First-principles data

compound, symmetry, theory, bulk modulus [GPa]
Sr2NiH4, No. 62, r2SCAN, 48
Ba2Fe4OS5, No. 25, r2SCAN, 48